First-principles data

Crystal, Symmetry, System, Method, Remark, Result
tetragonal Fe1 Pd3 Ti4, P4/mmm, -, EAM (force field), -, stiffness matrix element C44 63.50 GPa; VRH Poisson's ratio 0.371; polycrystalline P-wave velocity 4.815 km/s; transverse wave speed c_T in a polycrystalline solid 2.178 km/s; Θ_D (elastic) 290.0 K
tetragonal Hf1 Ru2 Ti2 V2 Zr1, P-4m2, -, r2SCAN, not the ground state; doubtful, stiffness matrix element C44 65.88 GPa; VRH Poisson's ratio 0.295; polycrystalline P-wave velocity 5.501 km/s; transverse wave speed c_T in a polycrystalline solid 2.965 km/s; Θ_D (elastic) 386.9 K
trigonal Cd3 Mg1 S1 Te3, P3m1, -, PET-OMat-S (machine-learned potential), -, stiffness matrix element C44 11.85 GPa; VRH Poisson's ratio 0.337; polycrystalline P-wave velocity 3.333 km/s; transverse wave speed c_T in a polycrystalline solid 1.652 km/s; Θ_D (elastic) 172.2 K
rock-salt yttrium monotelluride, Fm-3m, -, r2SCAN, -, stiffness matrix element C44 10.38 GPa; VRH Poisson's ratio 0.328
rhombohedral Al7 N5 P2, R3m, -, PET-OMat-S (machine-learned potential), -, stiffness matrix element C44 71.23 GPa; VRH Poisson's ratio 0.262; Vickers hardness (empirical model) 11.53 GPa; polycrystalline P-wave velocity 8.971 km/s; transverse wave speed c_T in a polycrystalline solid 5.098 km/s; Θ_D (elastic) 718.5 K
tetragonal Ag1 Au1 Ti1, I4mm, -, MACE-MPA-0 (machine-learned potential), doubtful: the cell is unstable against strain in DFT, stiffness matrix element C44 70.83 GPa; VRH Poisson's ratio 0.351
tetragonal Co1 Pt5, P4/mmm, -, MACE-MPA-0 (machine-learned potential), -, stiffness matrix element C44 78.11 GPa; VRH Poisson's ratio 0.371; polycrystalline P-wave velocity 4.297 km/s; transverse wave speed c_T in a polycrystalline solid 1.946 km/s; Θ_D (elastic) 264.7 K
trigonal Pb1 Se6 Sr5, P-31m, -, PET-MAD-S 1.6 (machine-learned potential), -, stiffness matrix element C44 29.03 GPa; VRH Poisson's ratio 0.267; polycrystalline P-wave velocity 3.935 km/s; transverse wave speed c_T in a polycrystalline solid 2.218 km/s; Θ_D (elastic) 233.9 K
trigonal Hg2 Mg2 S1 Se3, P3m1, -, PET-OMAD-S (machine-learned potential), -, stiffness matrix element C44 10.63 GPa; VRH Poisson's ratio 0.381; polycrystalline P-wave velocity 3.436 km/s; transverse wave speed c_T in a polycrystalline solid 1.505 km/s; Θ_D (elastic) 169.7 K
trigonal As1 Ga4 P2 Sb1, P3m1, -, GFN1-xTB (tight binding), -, stiffness matrix element C44 23.06 GPa; VRH Poisson's ratio 0.307; Vickers hardness (empirical model) 4.178 GPa; polycrystalline P-wave velocity 4.652 km/s; transverse wave speed c_T in a polycrystalline solid 2.457 km/s; Θ_D (elastic) 282.2 K
tetragonal Co1 Fe4 Ga5, P4/mmm, -, SevenNet-l3i5 (machine-learned potential), -, stiffness matrix element C44 83.52 GPa; VRH Poisson's ratio 0.348
tetragonal Cu1 La2 Li5 Y4, I4/mmm, -, SevenNet-l3i5 (machine-learned potential), -, stiffness matrix element C44 10.25 GPa; VRH Poisson's ratio 0.365; polycrystalline P-wave velocity 3.452 km/s; transverse wave speed c_T in a polycrystalline solid 1.593 km/s; Θ_D (elastic) 180.2 K
tetragonal titanium monosulphide (TiS), I4_1md, -, MACE-MPA-0 (machine-learned potential), -, stiffness matrix element C44 78.16 GPa; VRH Poisson's ratio 0.291; polycrystalline P-wave velocity 7.791 km/s; transverse wave speed c_T in a polycrystalline solid 4.232 km/s; Θ_D (elastic) 572.4 K
tetragonal N1 V6 Zn2, P4/mmm, -, SevenNet-0 (machine-learned potential), -, stiffness matrix element C44 8.58 GPa; VRH Poisson's ratio 0.432
tetragonal Ga1 P1 Pd2 Sr1, I4mm, -, SevenNet-l3i5 (machine-learned potential), -, stiffness matrix element C44 36.35 GPa; VRH Poisson's ratio 0.344; polycrystalline P-wave velocity 4.139 km/s; transverse wave speed c_T in a polycrystalline solid 2.019 km/s; Θ_D (elastic) 252.6 K
tetragonal Cd1 Ni3, I4/mmm, at the lattice parameters of Ni3Ga, PET-OMat-S (machine-learned potential), -, stiffness matrix element C44 130.6 GPa; VRH Poisson's ratio 0.376; polycrystalline P-wave velocity 5.975 km/s; transverse wave speed c_T in a polycrystalline solid 2.667 km/s; Θ_D (elastic) 397.9 K